Calculated properties

According to PW91, a (001)-oriented Ga₂Ge₂O₇ surface (space group C2/c, monoclinic) (t_film = 13.9 Å) has an ionization energy of 7.42 eV.

At the LDA level, a (112̄0)-oriented thallium indium disulfide-II surface (t_film = 7.7 Å) shows an ionization energy of 5.66 eV.

At the r²SCAN level, a (010)-oriented Al₂Ga₂InAs₅ surface (space group Cm, monoclinic) (t_film = 4.1 Å) shows an ionization energy of 5.62 eV.

According to GGA-PBEsol, a (110) slab of roquesite (copper indium sulfide) (t_film = 3.9 Å) has an ionization energy of 5.42 eV. When CuInS2 (I-42d) is measured, the ionisation energy is 5.05 eV.

According to PW91, a (0001)-oriented α-quartz silica surface (space group P3₂21, trigonal) (t_film = 5.5 Å) has an ionization energy of 8.29 eV. Measurements on SiO2 (amorphous) find an ionisation energy of 9.4 eV.

At the WC level, a (112̄0)-oriented ordered Ga₀.₅Al₀.₅As surface (space group P3m1, trigonal) (t_film = 8.0 Å) shows an ionization energy of 5.29 eV.

According to GGA-PBE, a (112̄0)-oriented ordered Ga₀.₇₅Al₀.₂₅N surface (space group P3m1, trigonal) (t_film = 8.0 Å) has an ionization energy of 5.73 eV.

At the HSE06@PBE level, a (100)-oriented KCsH₂F₄ surface (space group I422, tetragonal) (t_film = 5.9 Å) (remark: doubtful: the cells may differ in a second way, such as a distortion that only some of them made, so their differences needn't come from the stated change) shows an ionization energy of 9.54 eV.

At the GGA-PBE level, a (112̄0)-oriented Hg₂Cd₂SeTe₃ surface (space group R3m, rhombohedral) (t_film = 11.6 Å) shows an ionization energy of 5.17 eV.

According to r2SCAN+D3(BJ)-ATM, a (101̄0)-oriented 2H-CuGaO₂ surface (t_film = 13.1 Å) has an ionization energy of 5.02 eV.

According to GGA-PBE, a (112̄0)-oriented Al₂CS surface (space group R3̄m, rhombohedral) (t_film = 6.4 Å) has an ionization energy of 4.71 eV.

At the GGA-PBE level, a (112̄0)-oriented GaAgSbCl surface (space group R3m, rhombohedral) (t_film = 4.4 Å) shows an ionization energy of 5.48 eV.